Calculated properties

Compound & Space group & System & Method & Surface formation energy [J/m2] \\
\hline
tetragonal thallium monofluoride & P4/nmm & (001) face & r2SCAN meta-GGA & 0.05 \\
Al$_2$Te$_3$O$_9$ & P6$_3$/m & (10$\bar{1}$0) face & r2SCAN+rVV10 & 0.64 \\
SiNF & R3m & (11$\bar{2}$0) face & r2SCAN+rVV10 & 1.13 \\
W$_2$CdCa$_{11}$O$_{12}$F$_{12}$ & P1 & (120) face & r2SCAN+rVV10 & 0.75 \\
Al$_3$CdAg$_4$ & P3m1 & (0001) face & r2SCAN meta-GGA & 0.63 \\
In$_2$Ca$_7$O$_{10}$ & P$\bar{1}$ & (103) face & r2SCAN meta-GGA & 0.73 \\
SrZn5 & P6/mmm & (20-21) surface & r2SCAN meta-GGA & 0.93 \\
BeAl2Si2O8 & I41/acd & (100) surface & r2SCAN meta-GGA & 1.70 \\